We ran PBEsol on AgF in P6$_{3}$/mmc, #194 and found that its density of electronic states g(E) within roughly 0.4 eV on either side of the Fermi level is 0.550 states/eV per atom. We ran PBEsol on iron replacing manganese ($\mathrm{Fe_{Mn}}$) in VMn$_{2}$Al$_{5}$ in I4/mmm, #139 (sublattice concentration 1/8) and found that its density of electronic states g(E) within roughly 0.4 eV on either side of the Fermi level is 0.545 states/eV per atom, its electron spin polarization in an energy window around E$_{F}$ is -32.80 %, its net spin magnetisation per cell is 15.35 Bohr magnetons and its largest local spin magnetic moment μ$_{spin}$ is 2.136 Bohr magnetons. We ran PBEsol on a neutral vacant copper site (VCu) (next to 1 Au, 1 Cu and 6 Sn) in Au$_{2}$Cu$_{3}$InSn$_{6}$ in Cm, #8 (36-atom host supercell) and found that its density of electronic states g(E) within roughly 0.4 eV on either side of the Fermi level is 0.360 states/eV per atom. When a neutral Sr vacancy in SrYAl4 in F-43m (24-atom cell) is calculated with HISS, the density of electronic states g(E) within roughly 0.4 eV on either side of the Fermi level is 0.405 states/eV per atom. When TiPtAl$_{5}$ in P4/mmm, #123 is calculated with r2SCAN, the density of electronic states g(E) within roughly 0.4 eV on either side of the Fermi level is 0.440 states/eV per atom. We ran r2SCAN on a neutral H interstitial in ZrTa2Ir9 in P4/mmm (24-atom cell) and found that its density of electronic states g(E) within roughly 0.4 eV on either side of the Fermi level is 0.371 states/eV per atom. We ran HSE06 on Ir4Co2Ru3 in Immm and found that its density of electronic states g(E) within roughly 0.4 eV on either side of the Fermi level is 0.638 states/eV per atom. We ran OFR2 on Sc$_{8}$PTe$_{3}$S$_{3}$ in R$\bar{3}$m, #166 and found that its density of electronic states g(E) within roughly 0.4 eV on either side of the Fermi level is 0.517 states/eV per atom. We ran r2SCAN+SOC on TiRu$_{2}$Pt$_{2}$Al$_{3}$ in P4mm, #99 and found that its density of electronic states g(E) within roughly 0.4 eV on either side of the Fermi level is 0.305 states/eV per atom. We ran r2SCAN on platinum replacing tin (PtSn) in Au$_{5}$Sn in R32, #155 (12.5% Pt-doped) (remark: doubtful) and found that its density of electronic states g(E) within roughly 0.4 eV on either side of the Fermi level is 0.305 states/eV per atom. When Zr substituting for Hf (site 2 of 4) in Hf4S3Se4Te in P3m1 (1 in 12) is calculated with HSE06+D3(BJ), the density of electronic states g(E) within roughly 0.4 eV on either side of the Fermi level is 0.149 states/eV per atom. We ran r2SCAN on tin replacing aluminum (SnAl) (next to 6 Al and 6 Cu) in Cu$_{3}$Al$_{4}$ in R$\bar{3}$m, #166 (6.25% Sn-doped) and found that its density of electronic states g(E) within roughly 0.4 eV on either side of the Fermi level is 0.295 states/eV per atom. We ran PBEsol on Ga substituting for Pt (next to 6 Pt, 3 Rh and 3 Ru) in Ru3RhPt in P3m1 (16.7% Ga) and found that its density of electronic states g(E) within roughly 0.4 eV on either side of the Fermi level is 1.021 states/eV per atom. We ran MS-PBEl on a neutral Te-on-Zr antisite in HfZr2NbTe8 in P-1 (24-atom cell) and found that its density of electronic states g(E) within roughly 0.4 eV on either side of the Fermi level is 0.396 states/eV per atom. When CaY$_{3}$Pt$_{8}$ in P3m1, #156 is calculated with OFR2, the density of electronic states g(E) within roughly 0.4 eV on either side of the Fermi level is 0.618 states/eV per atom. We ran HSE06 on hafnium replacing vanadium ($\mathrm{Hf_{V}}$) (site 1 of 2) in VTaNbC$_{3}$ in P3m1, #156 (25% Hf-doped) and found that its density of electronic states g(E) within roughly 0.4 eV on either side of the Fermi level is 0.281 states/eV per atom. We ran BEEF-vdW on MnNi$_{5}$Sb in P4/mmm, #123 and found that its density of electronic states g(E) within roughly 0.4 eV on either side of the Fermi level is 0.895 states/eV per atom, its electron spin polarization in an energy window around E$_{F}$ is 19.28 % and its largest local spin magnetic moment μ$_{spin}$ is 3.330 Bohr magnetons. When silicon replacing titanium (SiTi) in Ti$_{2}$Rh in I4/mmm, #139 (sublattice concentration 1/18) is calculated with PBEsol, the density of electronic states g(E) within roughly 0.4 eV on either side of the Fermi level is 0.654 states/eV per atom. We ran HSEsol on neutral calcium on the magnesium site (CaMg) in Ca$_{2}$Mg$_{6}$Y in P6/mmm, #191 (27-atom host supercell) and found that its density of electronic states g(E) within roughly 0.4 eV on either side of the Fermi level is 0.682 states/eV per atom. When La4Ru4SnGeSi2 in I4mm is calculated with SG4, the density of electronic states g(E) within roughly 0.4 eV on either side of the Fermi level is 0.717 states/eV per atom. When LaPdAgSn$_{2}$ in P4/nmm, #129 is calculated with r2SCAN+SOC, the density of electronic states g(E) within roughly 0.4 eV on either side of the Fermi level is 0.401 states/eV per atom. We ran r2SCAN on Rh$_{4}$ScSn$_{7}$ in Amm2, #38 (far configuration) and found that its density of electronic states g(E) within roughly 0.4 eV on either side of the Fermi level is 0.398 states/eV per atom and its E$_{int}$ of the pair (< 0 for attraction) is 0.145 eV. When lutetium replacing tin (LuSn) (10-fold site) in Pt$_{2}$Sn$_{3}$ in P6$_{3}$/mmc, #194 (4.17% Lu-doped) is calculated with mBEEF, the density of electronic states g(E) within roughly 0.4 eV on either side of the Fermi level is 0.303 states/eV per atom. When arsenic replacing tellurium (AsTe) (site 2 of 3) in HfPt$_{3}$Se$_{5}$Te$_{3}$ in P3m1, #156 (sublattice concentration 1/9) is calculated with LDA, the density of electronic states g(E) within roughly 0.4 eV on either side of the Fermi level is 0.298 states/eV per atom.